Simulation summary

We ran OFR2 on KNdO8W2 [C2/m, No. 12] and found that its maximum local spin moment is 2.230 Bohr magnetons.

We ran r2SCAN+rVV10 on GaSb3Zr2 [P-4m2, No. 115] and found that its DOS near EF (about ±0.4 eV) is 0.343 states/eV per atom.

We ran r2SCAN-L on Zn substituting for Hg (Zn_Hg) in Cd2Hg2SeTe3 [P-4m2, No. 115] (1 of 8 replaced) (remark: doubtful: it includes the strain energy of another functional's geometry) and found that its substitution energy is -0.82 eV.

When a nanosheet of AsITe [P2_1/m, No. 11] (1L) is calculated with r2SCAN+D3(BJ), the E_vac − E_VBM is 5.65 eV.

When Ti2NiAs [P21/m] is calculated with PBEsol+DMFT, the maximum long-time d-shell magnetic moment in the paramagnetic phase is 0.189 Bohr magnetons, the largest unscreened (instantaneous) d-shell local moment is 1.650 Bohr magnetons and the effective mass enhancement is 1.238.

We ran AM05 on Sn substituting for Sb (Sn_Sb) (site 3 of 4) in Al5As2InSb4 [P3m1, No. 156] (1 of 12 replaced) (remark: doubtful: it includes the strain energy of another functional's geometry) and found that its substitution energy is 0.99 eV.

When Cd3HgS2SeTe [Amm2, No. 38] is calculated with rVV10 (remark: doubtful: it includes the strain energy of another functional's geometry), the alloy formation enthalpy from the Amm2 parent compounds Cd4S2SeTe and Hg4S2SeTe is 7.044 meV per atom.

We ran PET-OMAD-S (machine-learned potential) on C6TaV5 [C2/m, No. 12] and found that its compression modulus is 289 GPa.

When Si substituting for P (Si_P) in a sheet of MgPSe3 (doped with 12.5% silicon) is calculated with HSE, the E_vac − E_VBM is 6.66 eV.

When Mg3HfPd4 [P4/mmm] is calculated with GGA-PBEsol, the DOS near EF (about ±0.4 eV) is 0.497 states/eV per atom.

We ran HISS on Ir5Rh4 (1 0 0) [I4/mmm, No. 139] (12.1 Å thick) (remark: doubtful: it includes the strain energy of another functional's geometry) and found that its γ_surf is 2.97 J/m^2.

When the (001) surface of Hf2Nb2C3 [C2/m] (16.0 Å film) is calculated with HSE (remark: doubtful: it includes the strain energy of another functional's geometry), the γ_surf is 2.47 J/m^2.

When a neutral S vacancy defect (Vac_S) (site 6 of 10) in Mo4S10Ta [Cm, No. 8] (cell size N_atoms = 30) is calculated with r2SCAN+D3(BJ), the DOS near EF (about ±0.4 eV) is 0.245 states/eV per atom.

When AlIn3N5Sc (1 0 0) [Imm2, No. 44] (5.1 Å thick) is calculated with HSE (remark: doubtful: the cell's symmetry or starting geometry may have kept it from a lower structure), the electron affinity χ is 4.26 eV.

We ran PET-OMAD-S+D3(BJ) (machine-learned potential) on a nanosheet of Mo3Se10W2 [Cm, No. 8] (1L) and found that its heat of formation is -0.48 eV atom⁻¹.

When Sb substituting for Te (next to 1 Ga and 2 In) in a sheet of In2Ga4Te3S3 (16.7% Sb) is calculated with TASK (remark: doubtful), the work function Φ is 5.64 eV.

We ran MACE-MPA-0 (machine-learned potential) on Ge substituting for Al (site 5 of 5) in Ag3Al5 [P4mm] (1 in 20) and found that its substitution energy is 0.37 eV.

We ran GGA-PBEsol on Cr3Rh7 [C2/m, No. 12] (remark: not the ground state; without LO-TO splitting) and found that its maximum zone-center phonon frequency (no LO-TO splitting) is 254 cm^-1.

When AuI2Rb3 (1 0 0) [I4/mmm, No. 139] (10.2 Å thick) is calculated with GGA-PBEsol, the calculated direct gap Eg,dir is 2.917 eV.

When Ag substituting for Pd (Ag_Pd) in CaMg8Pd4 [C2/m, No. 12] (1 of 8 replaced) is calculated with HSE, the DOS near EF (about ±0.4 eV) is 0.366 states/eV per atom.

We ran HSE12s on Au4PdSc (0 1 0) [C2/m, No. 12] (17.3 Å thick) and found that its calculated energy band gap is 0.00 eV.

When AgCuScY [F-43m, No. 216] is calculated with rev-vdW-DF2 (remark: doubtful: it includes the strain energy of another functional's geometry), the heat of formation is -0.27 eV atom⁻¹.

We ran vdW-DF2 on Pt substituting for Ni (Pt_Ni) in Ni2PTe2 [P6_3/mmc, No. 194] (1 of 12 replaced) (remark: doubtful: it includes the strain energy of another functional's geometry) and found that its substitution energy is -0.04 eV.

We ran GGA-PBEsol on CdGa2GeO6 (0 0 1) [C2/c, No. 15] (7.9 Å thick) and found that its electron affinity χ is 5.59 eV.